- La3InC [Pm-3m]: r2SCAN meta-GGA (remark: doubtful: it includes the strain energy of another functional's geometry) energy of formation -0.49 eV per atom